Calculated properties

According to r2SCAN, CsNaHgSe2 (I-4m2) has a lowest optical phonon at the zone centre (negative if imaginary) of 42.20 cm⁻¹.
According to PBEsol, NiZrTi2 (P4/mmm) has a volume of 16.1 Å³/atom.
According to revTPSS, Pt3K2Se4 (Fmmm) has a volume of 26.4 Å³/atom.
According to WC, Sn2NiCaGe (I4mm) has a density of states within about 0.2 eV of the Fermi level of 0.287 states/eV per atom.
At the r2SCAN level, AlGaB3N5 (R3m) shows a static dielectric constant of 9.8.
At the HSE06 level, AuCrO2 (P63/mmc) (remark: not the ground state) shows a volume of 12.0 Å³/atom.
At the rVV10 level, Sn2PtS4Se2 (C2/m) shows a lowest optical phonon at the zone centre (negative if imaginary) of 51.50 cm⁻¹.
According to r2SCAN+D3(BJ), Sn2CdSrO6 (R3) (remark: doubtful: it includes the strain energy of another functional's geometry) has a formation energy of -2.14 eV/atom.
According to PET-OMAD-S (machine-learned potential), SiSn (Pmma) has a volume of 26.6 Å³/atom.
According to HSE06, ZrPtSe3Te (P3m1) (remark: doubtful: it includes the strain energy of another functional's geometry) has a formation energy of -0.88 eV/atom.
According to LDA (VWN), CuPt-ordered In0.5Ga0.5P (R3m) has a calculated smallest direct gap of 0.495 eV. Experiment gives In0.5Ga0.5P (R3m) a band gap of 1.8 eV (CuPt-ordered, 298 K, approximate, spontaneously ordered sample).
According to PBEsol, Ti2Mg (Cmcm) (remark: without LO-TO splitting) has a highest zone-center phonon of 304 cm-1.